Computed values

| Formula | Space group | System | Method | Remark | Result | experiment |
|---|---|---|---|---|---|---|
| CaMgLa2 | P4/mmm | (1 1 0) surface, 8.5 Å film | r2SCAN+D3(BJ)-ATM | - | E_surf 0.8 J/m2 | - |
| PbAt2 | P6_3mc | atomically thin sheet, 4 layers | rVV10 | - | IP 5.7 eV | - |
| Pt4GaSn | P4/mmm | (1 0 1) surface, 6.8 Å film | r2SCAN | - | E_vac − EF 4.7 eV | - |
| Ag2Zn5Al | I4/mmm | - | OFR2 | - | DOS within ~0.4 eV of EF 0.293 states/eV per atom | - |
| KNa2Au3P2 | R-3m | - | SevenNet-0+D3(BJ) (machine-learned potential) | - | formation energy per atom -0.4 eV atom⁻¹ | - |
| WVO4 | Pmn21 | (100) surface, 4.2 Å film | r2SCAN+rVV10 | - | E_vac − EF 5.1 eV | - |
| Ag2ZnSnS2Te2 | Fmm2 | Ne_i⁰, 32-atom cell, from the pure elements | N12 | doubtful: it includes the strain energy of another functional's geometry | formation energy 1.0 eV | - |
| ScFeSi | I4/mmm | - | PBEsol+DMFT | - | largest persistent d-electron local moment in the paramagnet 0.261 μB; maximum short-time (τ = 0) d-shell moment 1.696 μB; quasiparticle mass enhancement factor m*/mb 1.347 | - |
| Ti6In2N | P4/mmm | - | r2SCAN | - | formation energy per atom -0.6 eV atom⁻¹ | - |
| Y3CoTe | P21/m | (110) surface, 13.8 Å film | vdW-DF2 | - | E_vac − EF 3.6 eV | - |
| ZrMo3C2N2 | C2/m | (010) surface, 5.9 Å film | r2SCAN+SOC | - | DOS within ~0.2 eV of EF 0.548 states/eV per atom | - |
| La8Ir3Te4Se | R-3m | neutral Se-on-Ir antisite, 32-atom cell | HSE06 | - | DOS within ~0.4 eV of EF 0.505 states/eV per atom | - |
| Zr2BiAs | P6_3/mmc | In_Bi, 1 in 8 | r2SCAN+SOC | - | DOS within ~0.4 eV of EF 0.459 states/eV per atom | - |
| Zr3GaO | Cmcm | - | r2SCAN | - | volume per atom 17 Å³ per atom | - |
| inverse perovskite Ti3InN | - | - | r2SCAN | - | cell length a 4.181 Å | a = 4.19 Å (perovskite) |
| Ca3Pd2Ga3Ge | P-62m | (10-10) surface, 12.6 Å film | HSE06 | - | calculated E_gap 0.0 eV | - |
| Ca2PtP | Amm2 | (0 1 0) surface, 4.3 Å film | HSE06 | - | calculated E_gap 0.0 eV | - |
| Co2Zn2Ga | P4/mbm | (1 0 0) surface, 8.8 Å film | AM05 | - | DOS within ~0.2 eV of EF 0.760 states/eV per atom; spin polarization around the Fermi energy -48.44 %; maximum local spin moment 1.237 μB | - |
| Cd4SeTe3 | Pc | Bi_Te (site 2 of 3), 1 in 12 | r2SCAN | doubtful | total magnetic moment per cell 1 μB; maximum local spin moment 0.299 μB | - |
| PdNi4AlP | P4/mmm | Ga substituting for Al, 1 in 4 | rMS-RPBEl | doubtful: it includes the strain energy of another functional's geometry | energy of substitution 0.7 eV | - |
| LaPt4Zn | Cmmm | Mg_Zn, 1 in 6 | r2SCAN+SOC | doubtful: it includes the strain energy of another functional's geometry | energy of substitution -0.3 eV | - |
| Ni5GaSe2 | - | v_Se⁰ in a sheet, 32-atom cell, from the pure elements | r2SCAN+rVV10 | doubtful: it includes the strain energy of another functional's geometry | formation energy 2.9 eV | - |
| HgAsP | R3m | - | PBEsol | - | frequency of the lowest Γ-point optical mode (negative values denote imaginary frequencies) 19.54 cm^-1 | - |
| Ru4Co4Au | I4/mmm | - | HSE06 | - | DOS within ~0.4 eV of EF 0.691 states/eV per atom; E_mix (ref. Ru4Au5 and Ru4Co5, both I4/mmm) 535.0 meV atom⁻¹ | - |
| orthorhombic LaYO3 | Pnma | Ba substituting for Y, 25% Ba | HSE06 | - | calculated largest spacing between adjacent energy levels near the Fermi level 3.211 eV; calculated energy separation between the highest filled and lowest empty states 2.294 eV; total magnetic moment per cell 1 μB; maximum local spin moment 0.549 μB | - |
| VPt2S3Se3 | Cm | atomically thin sheet, 1 layer | rev-vdW-DF2 | doubtful | IP 5.0 eV | - |
| Pd2P | Fm-3m | Pt substituting for Pd, 1 in 16 | optB88-vdW | doubtful: it includes the strain energy of another functional's geometry | energy of substitution 0.1 eV | - |
| Sc3InO2 | Pmmn | neutral O vacancy, 24-atom cell, from the pure elements | r2SCAN | - | formation energy 6.5 eV | - |
| PtMn | P4/mmm | V substituting for Pt, 1 in 16 | PBEsol | - | energy of substitution 1.2 eV | - |
| CuAlSe2 | P4_2/m | Zn_Cu, 1 in 8 | HSE06 | - | cell length a 6.183 Å; c-axis lattice parameter 6.163 Å; ΔV_atom/V_atom 2.287 % | - |
| Cu2FeSnS4 | P-42m | v_Fe⁰, 32-atom cell | r2SCAN | - | DOS within ~0.4 eV of EF 0.419 states/eV per atom; spin polarization around the Fermi energy -11.35 %; total magnetic moment per cell 4.775 μB; maximum local spin moment 3.394 μB | - |
| La2Rh3ZnSi4 | P-4m2 | - | MS0 | - | DOS within ~0.4 eV of EF 0.595 states/eV per atom | - |